According to r²SCAN+rVV10, averaged at 300 K, LiBiCdCl6 (P312) has an avg. mh* of 1.76 m_e.
According to DFT-PBEsol, Ir/Co1/Ni3/Co1/Rh1/Ru1/Zn1 at −2.5% strain has an E_strain (magnet + cap) of 2.02 J/m².